tetragonal Al2CdZn2 in I4/mmm, #139; PET-MAD-S 1.6 (machine-learned potential); G_Hill: 12.81 GPa; VRH Young's modulus: 36.19 GPa; elastic stiffness c11: 81.07 GPa; elastic stiffness c12: 71.49 GPa; elastic stiffness c13: 47.03 GPa; elastic stiffness c33: 129.4 GPa